pristine (100) surface of TiN, reaction [C5HF6O2]* + MoO2Cl2 → Cl* + [C5HF6O2]MoO2Cl* at a full inhibitor layer of hexafluoroacetylacetone (enol) (bound by Hhfac → C5HO2F6* + ½ H2; 2.8 per nm²), A = 1.78 nm² per cell
functional: r²SCAN+rVV10
remark: not checked against measurements; its electronic state is in doubt
transition-state energy (relative to the separated reactants): 1.45 eV
activation barrier (from the adsorbed state): 1.86 eV